Calculations on ZrMo3C2N2 in Pmmm with TM (remark: doubtful: it includes the strain energy of another functional's geometry) yield a formation energy of -0.42 eV/atom.

Calculations on W3VC4 in P-6m2 with mBEEF (remark: doubtful: it includes the strain energy of another functional's geometry) yield a formation energy of -0.10 eV/atom.

With SCAN+rVV10, we obtain for Na2TeO4 in No. 139 (remark: doubtful: the cell isn't fully relaxed) a formation energy of -1.57 eV/atom. Experimentally, Na2TeO4 (phase not stated) has a formation enthalpy of -313 kcal/mol, or -1.94 eV/atom (298 K).

Calculations on GaSnIO6 in P312 with r²SCAN+rVV10 yield a formation energy of -1.10 eV/atom.

With PET-OMAD-S (machine-learned potential), we obtain for RbCsSc2Se4 in No. 187 a formation energy of -1.61 eV/atom.

With rVV10, we obtain for SiGe5P6 in No. 8 a formation energy of -0.02 eV/atom.

Calculations on MgHgSn2As3P in No. 1 with LDA (remark: doubtful: it includes the strain energy of another functional's geometry) yield a formation energy of -0.14 eV/atom.

Calculations on ordered AuBr0.5I0.5 in No. 101 with MACE-MPA-0+D3(BJ) (machine-learned potential) yield a formation energy of -0.22 eV/atom.

With r2SCAN, we obtain for Ba4AsBiO in I4mm a formation energy of -1.75 eV/atom.

With r2SCAN, we obtain for In3Ga3AlAs7 in No. 160 a formation energy of -0.42 eV/atom.

With optB88-vdW, we obtain for VAg in Pmma (remark: doubtful: it includes the strain energy of another functional's geometry) a formation energy of 0.41 eV/atom.

With SCAN, we obtain for BaMg2Cu in R3m (remark: doubtful: it includes the strain energy of another functional's geometry) a formation energy of -0.02 eV/atom.